Computed values

## RbIn4I5 (space group I4/m), (110) surface plane, 7.7 Å film
HISS results
electron affinity: 2.56 eV

## YScAl2N4 (space group R3m)
PET-OMat-S (machine-learned potential) results
shear modulus (Hill average): 125.3 GPa
Young's modulus (Hill average): 309.6 GPa
elastic constant C11: 379.6 GPa
elastic constant C12: 125.5 GPa
elastic constant C13: 72.64 GPa
elastic constant C33: 457.6 GPa